Calculated properties

[PET-OMat-S (machine-learned potential)] TaWMo2P4 (#38): formation enthalpy = -0.7 eV per atom
[r2SCAN+D3(BJ)] Li2Ag4Se3 (#164) (remark: doubtful: it includes the strain energy of another functional's geometry): formation enthalpy = -0.3 eV per atom
[SCAN] CsInNb2O7 (P4/mmm) (remark: doubtful: it includes the strain energy of another functional's geometry): formation enthalpy = -2.4 eV per atom
[MACE-MPA-0 (machine-learned potential)] ScLuAl2O6 (#121): formation enthalpy = -3.3 eV per atom